First-principles data

Formula  System  Method  Remark  Shortest Al-Al bond distance [Å]  max. Al-Al bond distance [Å]  Al–Cl bond length to the adsorbate [Å]  Al–W bond length to the adsorbate [Å]
bare Al(111)  surface Al atom (bonded to 7 Al, and to Cl and W of the adsorbate; 0.3 Å above the adsorbate-free surface's top heavy atom) beside intact adsorbed WCl5, coverage 0.91 per nm²  r²SCAN+rVV10  may be in another magnetic state  2.77  3.02  2.28  3.08